| Compound | Space group | System | Theory | Remark | Result |
|---|---|---|---|---|---|
| AlN | No. 186 | (10-10) cleavage with Bi replacing N atoms at the fracture plane, WZ phase, Bi coverage of the plane 1.62 nm⁻² = 1 per 4 primitive surface cells, cell charge q = 0, interlayer distance at the cut 1.79 Å, both surfaces Al–N terminated | r2SCAN+rVV10 on r2SCAN geometries | not checked against measurements; may depend on the slab's thickness | change in relaxed work of separation per Bi atom (bulk-to-surface segregation energy, negative if embrittling) -7.86 eV; change in relaxed work of separation ΔW_sep/W_sep,0 relative to the pure crystal -38.9 %; relaxed W_sep (total for the two surfaces) 3.20 J/m2 |
| monoclinic ZrO2 | - | pair made of Mg at the Zr position and Ta at the Zr position, charge 0, spin 1/2, about C1 symmetry, nucleus: Mg with 6 O at 2.08 to 2.24 Å, part of the defect, 2.18 Å from the atom with the most spin | HSE06 | this charge is never the stable one; the sign means little, as η is near 1 | ²⁵Mg nuclear quadrupole coupling constant -4.72 MHz; EFG asymmetry parameter η 0.90 |
| ZnO | - | pair made of N at the O position and S at the O position, charge +2, C1 symmetry, local vibrational mode: the 4th highest of 4, an asymmetric Zn-S-Zn stretch, in a phonon gap | r²SCAN | its lab check passed, but had no case like this | wave number within the harmonic approximation 280 1/cm; localised-mode wavenumber in the harmonic approximation for ¹⁵N rather than ¹⁴N on the defect's N site 280 1/cm; vibrational frequency in the harmonic approximation with the defect's sulfur-32 replaced by sulfur-34 277 1/cm |
| amorphous indium gallium zinc oxide with an atomic ratio of In:Ga:Zn = 4:1:1 | - | In atom (bonded to 6 O; 3.90 Å from the defect) at an O vacancy holding one H (charge +1; as H on metal; the missing O was bonded to 4 In; nearest metals In at 2.1 Å, In at 2.3 Å, In at 2.5 Å, In at 2.6 Å and Ga at 3.3 Å) | LAK on r2SCAN geometries | such values missed their lab check, which had only other elements; a learned potential made the glass | indium-115 quadrupolar coupling C_Q -163 MHz |
| bare (110)-oriented molybdenum surface | - | surface Mo atom (bonded to 10 Mo, and to 2 O and C of the adsorbate; 0.2 Å above the adsorbate-free surface's top heavy atom) beside the adsorbed product of the step CCTBA → CO* + C11H10Co2O5* (CCTBA dissociates at its Co-C bond), adsorption density 0.89 nm⁻² | r2SCAN ΔSCF on r2SCAN+rVV10 geometries | its lab check passed, but had no case like this; the product may have lower forms | Mo 3d5/2 BE (vs. EF, one-point calibration to experiment) 228.05 eV; Mo 3d5/2 binding energy shift relative to the substrate peak 0.16 eV; initial-state Mo 3d5/2 chemical shift referenced to the substrate signal 0.30 eV; relaxation contribution to the Mo 3d5/2 chemical shift with respect to the substrate peak -0.14 eV |
| interstitial H in amorphous In-Ga-Mg oxide (In:Ga:Mg = 1:1:1) | - | 154-atom sample no. 1, Fermi level at the conduction band minimum, against ½H2 | HSE06 | a learned potential made the glass; not checked against measurements; corrected for the glass's own relaxation | formation energy at the most stable site in charge state +1 -0.86 eV |
| Re-doped InGaZnO4 (R3m, 11.1% of In sites substituted, 1.4×10²¹ cm⁻³) | - | crystal with separate Ga and Zn layers, neutral dopants in a periodic supercell, undoped r2SCAN lattice parameters, without SOC | HSE06 on r2SCAN geometries | not checked against measurements; unreliable, as the coarse k-mesh may polarize the carriers falsely | magnetic moment per impurity atom 3 μ_B; magnetisation projected onto the Re atom 2.44 μ_B; magnetic moment on the neighbours of Re 0.11 μ_B |
| gas-phase dissociation Y(NH2)(OiPr)2⁺ → Y(OiPr)2⁺ + NH2 | - | - | ωB97M-V//ωB97X-D3(BJ) | not checked against measurements | energy of dissociation at 0 K 1.44 eV |